Computed values

formula, space group, case, theory, remark, result, observed
YPd2Zn4, #136, -, HSE06, -, DOS within ~0.4 eV of E_F 0.297 states/eV per atom, -
K3Au3As2, #166, "cadmium-on-gold substitution (Cd_{Au}), 1 in 12", WC, doubtful: it includes the strain energy of another functional's geometry, energy of substitution 0.67 eV, -
FePt2 (101), #139, 13.2 Å film, r2SCAN, -, total magnetic moment per atom 1.32 μB per atom, -
LaZrNbN3, #11, -, r2SCAN, -, DOS within ~0.4 eV of E_F 0.321 states/eV per atom, -
TaMoSe3Te, -, atomically thin sheet, HSE06, -, calculated widest band gap in the vicinity of the Fermi level 1.009 eV; calculated highest occupied to lowest unoccupied eigenvalue gap 0.533 eV, -
ZrNi4Ag, #216, "gold-on-silver substitution (Au_{Ag}), 1 in 4", r2SCAN, -, DOS within ~0.4 eV of E_F 0.689 states/eV per atom, -
InSb, -, "(110)-oriented film, about 8 Å thick", PBEsol, -, calculated band gap 0.00 eV, -
Ti8Al, I4/mmm, "Ta substituting for Ti (next to 2 Al and 10 Ti), 1 in 24", N12, -, DOS within ~0.4 eV of E_F 1.421 states/eV per atom, -
KLi2F3 (100), #139, 7.5 Å film, HSE06, -, specific surface energy 0.41 J m⁻², -
Mg6Ga5Al, Immm, "(001) surface, 6.4 Å film", HSE06, doubtful, workfunction 3.73 eV, -
La3NiAlS7, P63, "Li substituting for Ni, 1 in 4", r2SCAN+rVV10, not the ground state, calculated widest band gap in the vicinity of the Fermi level 1.068 eV; calculated highest occupied to lowest unoccupied eigenvalue gap 0.000 eV, -
SrNiTeO6 (11-20), #149, 10.0 Å film, HISS, "doubtful: the cells may be in different spin or electronic states, so their differences needn't come from the stated change", calculated direct band gap 2.875 eV, -
LiMoOsAl (110), #216, 8.5 Å film, HSEsol, -, workfunction 4.09 eV, -
Pt2Ni4Al5Ga, #107, far pair, r2SCAN, -, d_min(Ga–Ga) 4.952 angstrom, -
PdSnS, P213, "neutral Sn vacancy, 24-atom cell", HSE06, -, calculated highest occupied to lowest unoccupied eigenvalue gap 0.089 eV, -
TaRu2Fe, Fm-3m, "(110) surface, 8.6 Å film", vdW-DF2, -, workfunction 4.98 eV, -
V2Mo2Ge3Si5, #38, -, r2SCAN+rVV10, -, DOS within ~0.4 eV of E_F 0.339 states/eV per atom, -
Cs3KV4N8, #115, -, PBEsol, -, electron band mass 0.21 m0, -
AuGaS2 (11-20), #166, 3.6 Å film, PBEsol, -, specific surface energy 0.14 J m⁻², -
YbB12, Fm-3m, "(001) surface, 3.7 Å film", r2SCAN+SOC, -, workfunction 6.00 eV, "YbB12 (phase not stated): work function = 4.2 eV (compact sample, effective value at 1900 K, thermionic emission)"
In5Sn3, P4/mmm, "Pb substituting for Sn (site 1 of 2), 16.7% Pb", r2SCAN, -, a-axis lattice constant 3.418 angstrom; unit cell dimension c 18.52 angstrom; average distance from the impurity site to the 12 nearest atoms 3.399 angstrom; ΔV/V (per-atom volumes) 1.347 %, -
HfTiN (11-20), #156, 15.5 Å film, HSE06, -, calculated band gap 0.00 eV, -
eta-carbide-type Ti3Cu3O, -, -, MS-B86bl, "doubtful: the average over energy may be far from the value at the Fermi level itself, and can even change the other way", DOS within ~0.4 eV of E_F 0.865 states/eV per atom, -
Ca2CoNiN2, P42/mnm, -, HSE06, doubtful, maximum site-projected spin moment 1.722 Bohr magnetons, -
BaZnO2 (100), #62, 14.9 Å film, LDA, doubtful: it includes the strain energy of another functional's geometry, specific surface energy 1.08 J m⁻², -
Sc4AgZn, P4/mmm, "Al substituting for Zn, 1 in 4", GAM, -, energy of substitution -0.31 eV, -
Ta3S2, #139, "hafnium-on-tantalum substitution (Hf_{Ta}) (10-fold site), 1 in 15", vdW-DF3-opt1, -, DOS within ~0.4 eV of E_F 0.520 states/eV per atom, -
Rb2Na2ThO4, C2/m, "neutral O vacancy (3-fold site), 27-atom cell, from the pure elements", PBEsol, -, E_f 5.35 eV, -
alpha-Cu3V2O8, P-1, "Cr substituting for Cu (4-fold site), 1 in 6", r2SCAN, "doubtful: the moment doesn't fit the electron count, so bands are partly filled on this k-mesh", net spin magnetization integrated over the cell 8.755 Bohr magnetons; maximum site-projected spin moment 3.072 Bohr magnetons, -
AlFe26, #225, -, LDA, -, DOS within ~0.4 eV of E_F 1.707 states/eV per atom; spin polarization around the Fermi energy -14.69 %; maximum site-projected spin moment 2.358 Bohr magnetons, -
Pb3ZnSTe3, Amm2, -, PBEsol, -, wavenumber of the lowest-lying optical phonon at the Brillouin zone centre (negative if imaginary) 29.67 cm^-1, -
RbSb, #19, -, r2SCAN, -, calculated band gap 0.83 eV, band gap = 0.88 eV